Simulation summary

amorphous Ga-Zn oxide (Ga:Zn = 1:1), Ga atom (bonded to 4 O; 3.90 Å from the defect) at interstitial H (charge -1; as H on metal; nearest metals Zn at 1.6 Å, Ga at 1.8 Å, Zn at 2.4 Å, Ga at 3.0 Å and Zn at 3.1 Å) | LAK on r²SCAN geometries (remark: such values missed their lab check; a learned potential made the glass; usually not the lowest form at this charge) | C_Q(⁷¹Ga): 9.8 MHz
ordered Hf0.5Zr0.5O2 [#7], N_O–Ta_Hf complex, polar orthorhombic phase, Hf and Zr in alternate (001) planes, charge +2, on the O site with 2 Hf at 2.04 to 2.13 Å and 1 Zr at 2.17 Å, atom: Ta with 6 O at 1.97 to 2.10 Å and 1 N at 2.13 Å, part of the defect | HSE06 ΔSCF on r²SCAN geometries (remark: such values missed their lab check, which had only other elements; the frozen core may make Ta's shifts 10 to 20% too large) | Ta 4f BE shift referenced to the tantalum-on-hafnium defect with charge +1: -0.08 eV
β-Ga2O3 [C2/m], Be on Ga's site next to Ca on Ga's site, charge -1, spin 1/2, on the Ga site with 4 O at a mean 1.84 Å and the Ga site with 6 O at a mean 2.00 Å, about C1 symmetry | hybrid DFT (HSE06) | total spin population on the Be atoms: -0.01 electrons | total spin population on the Ca atoms: 0.00 electrons | total spin population on the Ga atoms: -0.01 electrons | total spin population on the O atoms: 1.02 electrons
amorphous InGaZnO4 of low density (5.53 g/cm³), H atom (neighbours Zn at 1.58 Å (which has 2 O), Zn at 1.88 Å (4 O); nearest O at 2.47 and 2.62 Å) at an O vacancy with one H 2.3 Å away (charge 0; as H on metal; the missing O was bonded to 1 Ga and 2 Zn; the metals nearest to the vacant site are Ga at 1.6 Å, Zn at 2.0 Å, Zn at 2.7 Å, Ga at 3.0 Å and Ga at 3.7 Å) | DFT (r2SCAN) (remark: not checked against measurements; a learned potential made the glass; the structure isn't a minimum in HSE06; it may ionize in a larger cell; this form is never the stable one in HSE06) | Fermi contact term of the ¹H hyperfine interaction: 220 MHz | principal value of A(¹H) with the smallest magnitude: 216 MHz | ¹H A-tensor principal value (middle by absolute value): 219 MHz | largest-magnitude principal value of the ¹H hyperfine tensor: 225 MHz
HfSiO4 [I41/amd], Y on Hf's site next to interstitial H, charge +1, spin 1/2, about C1 symmetry, nucleus: O with 1 Si at 1.60 Å and 2 Hf at 2.12 to 2.26 Å, 2.63 Å from the atom with the most spin | hybrid DFT (HSE06) (remark: the sign means little, as η is near 1) | eQV_zz/h at the ¹⁷O nucleus: -2.44 MHz | quadrupolar asymmetry parameter η_Q: 0.90
cubic yttrium(III) oxide, Si_Y–Va_O complex, charge +1, C1 symmetry, local vibrational mode: the 2nd highest of 3 | RPBE at r²SCAN's lattice (remark: its lab check passed, but had no case like this) | harm. freq.: 651 1/cm
aqueous-phase attack of the OH⁻ ion that cleaves the Si–N bond of SiF3-NHSiH3 (a cluster representing silicon nitride), 2 extra explicit H2O, [etchant] = 1 M, associative pathway | ωB97M-V/SMD//B3LYP-D4 (remark: this method missed its lab check; in ωB97M-V/SMD it lies below a neighboring minimum, so is no barrier from that side) | ΔG(TS3, Si–N cleavage + H transfer) vs. separated reactants at 25 °C: -28.6 kJ mol⁻¹
amorphous SiC:H dielectric whose H atomic fraction is 42% (represented by Si40C44H60), reaction Si-H + HBr → Si-Br + H2 of one molecule with one Si-H bond, mean value for 3 representative bonds | rev-vdW-DF2 on r²SCAN+rVV10 geometries (remark: the same calculation in r2SCAN+rVV10 missed its lab check on reaction energies; the glass is a bond-switching model; at some sites it includes a lasting rearrangement of the glass) | net reaction energy (zero at infinitely separated molecule and glass, byproduct evolved as free gas, exothermic negative): -0.17 eV